Computed values

GGA-PBEsol predicts that orthorhombic Y6Co2B (space group Immm) has a density ρ of 5.56 g/cc and an electronic DOS g(E_F) of 0.91 per eV per atom.
r²SCAN predicts that hexagonal FeV3S6 (space group P6322) has a density ρ of 4.09 g/cc, an energy relative to the most stable decomposition products of 59 meV atom⁻¹, a cohesive energy per atom of 4.65 eV/atom and an electronic DOS g(E_F) of 0.41 per eV per atom.